HISS gives Hg3ZnSe2Te2 (space group Amm2) a CBM effective mass of 0.05 m₀.